Computed values

monoclinic BeZrN$_2$ (P2$_1$/c) by DFT (PBE) -> E$_f$ -1.2 eV/atom